| Formula | Space group | Case | Theory | Remark | Result | expt. |
|---|---|---|---|---|---|---|
| monoclinic As2 Be1 | C2/c | at p = 8 GPa | revTPSS | - | average volume per atom 17.3 A^3/atom | - |
| cubic Mg1 Mn1 Nb6 | Pm-3 | - | PBEsol | doubtful | N(E) within ~0.2 eV of EF 0.740 states/eV per atom | - |
| tetragonal Hf4 In1 Pt4 Sb2 Tl1 | I-4 | - | OFR2 | - | theoretical band-gap energy 0.90 eV | - |
| orthorhombic Mo1 S3 | Pnma | +1.2% (001) biaxial strain | rev-vdW-DF2 | - | average volume per atom 24.1 A^3/atom | - |
| tetragonal Si1 Zr2 | P4/nmm | - | TM | - | formation enthalpy -0.77 eV per atom | Si1 Zr2 (I4/mcm): formation enthalpy = -208.36 kJ/mol (298 K) |
| orthorhombic La1 Zn2 | Imma | +1.5% (010) biaxial strain | AM05 | - | N(E) within ~0.2 eV of EF 0.830 states/eV per atom; strain-induced change in total energy 2.141 meV per atom; average in-plane normal stress (+ tensile, − compressive) 1.174 GPa | - |
| orthorhombic Al6 Co5 Mn1 | Cmmm | - | PBEsol | - | net spin moment 0.09 μB per atom | - |
| orthorhombic O1 Sn1 | Pca21 | ε_[100] = -1.5%, uniaxial | rev-vdW-DF2 | - | theoretical band-gap energy 1.71 eV | unstrained O1 Sn1 (P4/nmm): band gap = 0.7 eV (indirect, optical absorption) |
| monoclinic As1 Cl2 F1 | Cm | at p = 4 GPa | rev-vdW-DF2 | - | distance from Cl to its farthest first-shell neighbor 2.271 Å; ΔV/V0 -20.24 % | - |
| PbSnTeSe | Pmm2 | -0.5% uniaxial strain along [100] | PET-OMAD-S (machine-learned potential) | - | average volume per atom 30.2 A^3/atom | - |
| tetragonal Ni1 Pt2 Ta1 | I4/mmm | - | PBEsol | - | N(E) within ~0.2 eV of EF 0.416 states/eV per atom; average band velocity magnitude at EF 4.907 10⁵ m/s | - |
| orthorhombic Cl3 Y1 | Pmmn | - | HSE06 | - | theoretical band-gap energy 5.15 eV | - |
| rhombohedral Li1 Na1 O6 Ta2 | R3 | R3 ordered phase, 100% dissimilar pairs | r²SCAN | - | average volume per atom 11.3 A^3/atom | - |
| orthorhombic C3 Ti3 Zr1 | Cmcm | in the unit cell of Ti3VC3 | MACE-MPA-0 (machine-learned potential) | - | incompressibility 312 GPa | - |
| orthorhombic O3 Pt1 Zn1 | Cmmm | - | TPSS | - | hole conductivity effective mass (directional harmonic mean) 1.379 m0 | - |
| monoclinic Mo3 Ta4 | C2/m | - | r²SCAN | - | N(E) within ~0.2 eV of EF 0.690 states/eV per atom | - |